the reaction CH2C(CH)N* → CHC(CH)N* + H* on Mo(111) by harmonic transition-state theory on optB88-vdW//rev-vdW-DF2 (remark: the same calculation in rev-vdW-DF2 missed its lab check on barriers) → log10 kf(200 °C) in s⁻¹ 4.4, log10 kf(300 °C) in s⁻¹ 5.9, log10 kf(400 °C) in s⁻¹ 7.0, log10 of the backward rate constant in site⁻¹ s⁻¹ at 300 °C and unit coverages 3.4
splitting of CHNC(CH3)NC* into co-products CH3CNCH* and CN* on the (111) face of iridium by harmonic transition-state theory on RPBE//rev-vdW-DF2 → log10 kf(200 °C) in s⁻¹ -5.7, log10 kf(300 °C) in s⁻¹ -2.4, log10 kf(400 °C) in s⁻¹ -0.1, log10 of the backward rate constant in site⁻¹ s⁻¹ at 300 °C and unit coverages 5.9
dissociation of PF3* into PF2* and F* on Si-terminated hexagonal MoSi2(10-11) by harmonic transition-state theory on optB88-vdW//rev-vdW-DF2 (remark: the same calculation in rev-vdW-DF2 missed its lab check on barriers) → log10 kf(200 °C) in s⁻¹ 8.2, log10 kf(300 °C) in s⁻¹ 9.0, log10 kf(400 °C) in s⁻¹ 9.5, log10 of the reactive uptake coefficient per gas-surface collision at T = 300 °C -0.1
the reaction CH2CHCHC* → CHCHCHC* + H* on Al/Ir-terminated IrAl(110) by harmonic transition-state theory on RPBE//rev-vdW-DF2 → log10 kf(200 °C) in s⁻¹ 7.3, log10 kf(300 °C) in s⁻¹ 8.4, log10 kf(400 °C) in s⁻¹ 9.2, log10 of the backward rate constant in site⁻¹ s⁻¹ at 300 °C and unit coverages 5.8
splitting of CHCCHCHC* into co-products CCHCHC* and CH* on the (10-11) face of ruthenium by harmonic transition-state theory on rev-vdW-DF2 (remark: this method missed its lab check on barriers) → log10 kf(200 °C) in s⁻¹ 7.2, log10 kf(300 °C) in s⁻¹ 8.2, log10 kf(400 °C) in s⁻¹ 9.0, log10 of the backward rate constant in site⁻¹ s⁻¹ at 300 °C and unit coverages -1.2
the reaction CH3C(CH)NC* → CH3CCH* + CN* on Ni/Si-terminated NiSi(111) by harmonic transition-state theory on r2SCAN+rVV10//rev-vdW-DF2 (remark: the same calculation in rev-vdW-DF2 missed its lab check on barriers; the surface itself rearranges) → log10 kf(200 °C) in s⁻¹ 5.0, log10 kf(300 °C) in s⁻¹ 6.5, log10 kf(400 °C) in s⁻¹ 7.6
TaN(10-11) surface reaction NH2N* → NHN* + H* (ε phase, N-terminated slab) by harmonic transition-state theory on rev-vdW-DF2 (remark: this method missed its lab check on barriers) → log10 kf(200 °C) in s⁻¹ 4.5, log10 kf(300 °C) in s⁻¹ 5.9, log10 kf(400 °C) in s⁻¹ 6.9, log10 of the backward rate constant in site⁻¹ s⁻¹ at 300 °C and unit coverages -5.4
*BF3 → *BF2 + *F over W(110) by harmonic transition-state theory on r2SCAN+rVV10//rev-vdW-DF2 (remark: the same calculation in rev-vdW-DF2 missed its lab check on barriers) → log10 kf(200 °C) in s⁻¹ 9.0, log10 kf(300 °C) in s⁻¹ 9.7, log10 kf(400 °C) in s⁻¹ 10.2, log10 of the backward rate constant in site⁻¹ s⁻¹ at 300 °C and unit coverages 10.4, log10 of the reactive uptake coefficient per gas-surface collision at T = 300 °C 0.0
splitting of chemisorbed CH3CH(CH3)NCHC into adsorbed CH3C(CH3)NCHC and a hydrogen adatom on Si-terminated CoSi2(111) by harmonic transition-state theory on optB88-vdW//rev-vdW-DF2 (remark: the same calculation in rev-vdW-DF2 missed its lab check on barriers) → log10 kf(200 °C) in s⁻¹ 0.4, log10 kf(300 °C) in s⁻¹ 2.6, log10 kf(400 °C) in s⁻¹ 4.1, log10 of the backward rate constant in site⁻¹ s⁻¹ at 300 °C and unit coverages 5.0
elementary step WO2Cl2* + SiH3* → WO2Cl* + SiH3Cl* on Si-terminated tetragonal WSi2(112) by harmonic transition-state theory on rev-vdW-DF2 (remark: this method missed its lab check on barriers) → log10 of the forward rate constant in s⁻¹ at 200 °C, per site at unit coverages -0.2, log10 of the forward rate constant in s⁻¹ at 300 °C, per site at unit coverages 2.0, log10 of the forward rate constant in s⁻¹ at 400 °C, per site at unit coverages 3.5, log10 of the backward rate constant in site⁻¹ s⁻¹ at 300 °C and unit coverages 5.1
splitting of surface-bound Mo(NH)(PF3)2 into surface-bound MoN(PF3)2 and one hydrogen adatom on the (001) face of beta-Mo2N terminated by molybdenum and nitrogen by harmonic transition-state theory on RPBE//rev-vdW-DF2 → log10 kf(200 °C) in s⁻¹ 4.1, log10 kf(300 °C) in s⁻¹ 5.9, log10 kf(400 °C) in s⁻¹ 7.1, log10 of the backward rate constant in site⁻¹ s⁻¹ at 300 °C and unit coverages 7.8
conversion of adsorbed Rh(CH2CHCH2)2 and adsorbed oxygen into adsorbed Rh(CH2CHCH2) and adsorbed CH2CHCH2O on Rh(111) by harmonic transition-state theory on rev-vdW-DF2 (remark: this method missed its lab check on barriers; only an estimate, as no saddle converged) → log10 of the forward rate constant in s⁻¹ at 200 °C, per site at unit coverages -1.9, log10 of the forward rate constant in s⁻¹ at 300 °C, per site at unit coverages 0.7, log10 of the forward rate constant in s⁻¹ at 400 °C, per site at unit coverages 2.5, log10 of the backward rate constant in site⁻¹ s⁻¹ at 300 °C and unit coverages 5.7
CH3C(C)CH2* -> CH3C(C)CH* + H* on γ-TiAl(110) with Al termination by harmonic transition-state theory on optB88-vdW//rev-vdW-DF2 (remark: the same calculation in rev-vdW-DF2 missed its lab check on barriers) → log10 kf(200 °C) in s⁻¹ 6.7, log10 kf(300 °C) in s⁻¹ 7.7, log10 kf(400 °C) in s⁻¹ 8.5, log10 of the backward rate constant in site⁻¹ s⁻¹ at 300 °C and unit coverages 3.5
reaction TiCp(NH)Cl3* → TiCpCl3* + NH* on N/Ti-terminated TiN(100) by harmonic transition-state theory on r2SCAN+rVV10//rev-vdW-DF2 (remark: the same calculation in rev-vdW-DF2 missed its lab check on barriers) → log10 kf(200 °C) in s⁻¹ -9.0, log10 kf(300 °C) in s⁻¹ -4.9, log10 kf(400 °C) in s⁻¹ -2.0, log10 of the backward rate constant in site⁻¹ s⁻¹ at 300 °C and unit coverages 6.5
AlH2(N(CH3)2)(a) → AlH(N(CH3)2)(a) + H(a) on RuAl (100) with Al termination by harmonic transition-state theory on RPBE//rev-vdW-DF2 → log10 kf(200 °C) in s⁻¹ 4.7, log10 kf(300 °C) in s⁻¹ 6.2, log10 kf(400 °C) in s⁻¹ 7.2, log10 of the backward rate constant in site⁻¹ s⁻¹ at 300 °C and unit coverages 9.8, log10 of the reactive uptake coefficient per gas-surface collision at T = 300 °C 0.0
Al/Ni-terminated NiAl(110): Al(Me-amd)(C2H5)2* -> Al(C2H5)2* + Me-amd*, Me-amd: N,N'-dimethylacetamidinate by harmonic transition-state theory on optB88-vdW//rev-vdW-DF2 (remark: the same calculation in rev-vdW-DF2 missed its lab check on barriers) → log10 kf(200 °C) in s⁻¹ 9.1, log10 kf(300 °C) in s⁻¹ 9.8, log10 kf(400 °C) in s⁻¹ 10.3, log10 of the backward rate constant in site⁻¹ s⁻¹ at 300 °C and unit coverages 8.5, log10 of the reactive uptake coefficient per gas-surface collision at T = 300 °C 0.0